Computed values

Compound & Symmetry & Case & Theory & Remark & Result \\
\hline
FeAu7 & Fm-3m & - & BEEF-vdW & not the ground state & bulk modulus 115 GPa \\
ordered Hg0.5Zn0.5Se0.875S0.125 & P1, no. 1 & - & r²SCAN & - & density 6.728 g/cm³; mean distance to the nearest neighbour 2.473 Å; lattice constant a 6.814 Å; lattice constant b 7.176 Å; lattice constant c 8.322 Å; mean distance from S to its 4 nearest neighbours 2.466 Å \\
In2Al4P3Sb3 & P3m1, no. 156 & - & MACE-MPA-0 (machine-learned potential) & - & shear modulus (Hill average) 23.26 GPa; Young's modulus (Hill average) 61.90 GPa; elastic constant C11 96.58 GPa; elastic constant C12 43.14 GPa; elastic constant C13 40.53 GPa; elastic constant C33 106.8 GPa \\
intermetallic TaNbCo3Cu & R3m, no. 160 & - & r²SCAN & - & volume 12.6 Å³/atom \\
Mg2Hf2GeO8 & C2, no. 5 & - & AM05 & doubtful & mean electron effective mass 0.82 m_e \\
AgSiSb & R3m & - & r²SCAN & - & mean electron effective mass 0.21 m_e \\
ordered CdSe0.5Te0.5 & R3m, no. 160 & ε = +2% along [0001], all other strain components zero & GGA-PBEsol & - & energy relative to the unstrained cell 2.787 meV/atom; uniaxial stress, positive in tension 1.448 GPa \\
Ba2HFI2 & P-4m2, no. 115 & uniaxial [110] strain of +1.6% & r²SCAN & - & static dielectric constant 9.5 \\